DFT results

Formula, Symmetry, Theory, Density of states at the Fermi level [per eV per atom]
tetragonal Pa3N4Se, P4/mmm, r2SCAN, 0.19
rhombohedral V6CN3, R3, r2SCAN, 0.43
Nb2WMn, P4/mmm, r2SCAN, 0.61
triclinic AlGa2Zn6, P-1, r2SCAN, 0.28
CaPd2Bi, Fm-3m, r2SCAN, 0.42
tetragonal Ga2RhNiCo2Mn2, P-4m2, r2SCAN, 0.35
orthorhombic AlZr2As, Amm2, r2SCAN, 0.27
tetragonal Sc4CSe3, I4/mmm, r2SCAN, 0.46
Sr2RhPtIn4, Amm2, r2SCAN, 0.42
orthorhombic Zn2Zr2Sc, Cmcm, r2SCAN, 0.66
tetragonal Pd4ScLa2Si3, P-4m2, r2SCAN, 0.73
cubic Zn2PtMn, Fm-3m, r2SCAN, 0.30